Calculated properties

| Formula | Case | Functional | Remark | Result |
|---|---|---|---|---|
| underdense amorphous InGaZnO4 of density 4.75 g/cm³ | Zn atom (bonded to 4 O; 3.02 Å from the defect) at an O vacancy (charge 0; the missing O was bonded to 1 In and 3 Zn; nearest metals Zn at 1.6 Å, In at 1.6 Å, Zn at 2.3 Å, Zn at 3.0 Å and Zn at 3.1 Å) | r2SCAN meta-GGA | such values missed their lab check; a learned potential made the glass; includes a lasting rearrangement of the glass | quadrupole coupling C_Q of ⁶⁷Zn -27.0 MHz; field-gradient asymmetry η 0.44 |
| amorphous mixed oxide of indium, gallium and zinc in the atomic proportions 2:1:2 | Zn atom (bonded to 4 O at 1.93 to 2.05 Å), sample 4, generated by quenching, no defect introduced | r2SCAN meta-GGA | such values missed their lab check; a learned potential made the glass; the sign means little, as η is near 1 | quadrupole coupling C_Q of ⁶⁷Zn 17.1 MHz; field-gradient asymmetry η 0.96 |
| amorphous In-Ga-Zn oxide (In:Ga:Zn = 1:2:1) | Zn atom (bonded to 4 O; 2.46 Å from the defect) at interstitial H (charge +1; as a hydroxyl; nearest metals Zn at 2.5 Å, Zn at 2.5 Å, Zn at 2.5 Å, Ga at 3.2 Å and Ga at 3.2 Å) | r2SCAN meta-GGA | such values missed their lab check; a learned potential made the glass | quadrupole coupling C_Q of ⁶⁷Zn -24.4 MHz; field-gradient asymmetry η 0.81 |
| indium zinc oxide (amorphous, 1 In per 3 Zn) | Zn atom (bonded to 4 O at 1.95 to 2.04 Å) (the lower in coupling of 2 such), sample 1, generated by quenching, no defect introduced | HSE06 on r2SCAN geometries | such values missed their lab check; a learned potential made the glass | quadrupole coupling C_Q of ⁶⁷Zn -17.3 MHz |
| amorphous mixed oxide of indium, gallium and zinc in the atomic proportions 1:1:2 | Zn atom (bonded to 4 O at 1.93 to 2.11 Å) (the lower in coupling of 2 such), sample 2, generated by quenching, no defect introduced | LAK on r2SCAN geometries | such values missed their lab check; a learned potential made the glass | quadrupole coupling C_Q of ⁶⁷Zn -24.8 MHz |
| indium zinc oxide (amorphous, 1 In per 5 Zn) | Zn atom (bonded to 4 O; 3.61 Å from the defect) at an O vacancy holding one H (charge +1; as H on metal; the missing O was bonded to 4 Zn; nearest metals Zn at 2.0 Å, Zn at 2.1 Å, Zn at 2.2 Å, Zn at 2.6 Å and Zn at 3.6 Å) | LAK on r2SCAN geometries | such values missed their lab check; a learned potential made the glass; includes a lasting rearrangement of the glass | quadrupole coupling C_Q of ⁶⁷Zn 23.9 MHz |
| amorphous In-Ga-Zn oxide (In:Ga:Zn = 5:1:6) | Zn atom (bonded to 4 O at 1.93 to 2.00 Å), defect-free, quenched sample 3 | r2SCAN with semicore states | such values missed their lab check; a learned potential made the glass | quadrupole coupling C_Q of ⁶⁷Zn 24.0 MHz |
| indium zinc oxide (amorphous, 1 In per 1 Zn) | Zn atom (bonded to 4 O; 2.25 Å from the defect) at interstitial H (charge +1; as a hydroxyl; nearest metals Zn at 2.2 Å, Zn at 2.3 Å, In at 2.4 Å, Zn at 2.8 Å and In at 2.9 Å) | r2SCAN meta-GGA | such values missed their lab check; a learned potential made the glass | quadrupole coupling C_Q of ⁶⁷Zn 17.8 MHz; field-gradient asymmetry η 0.73 |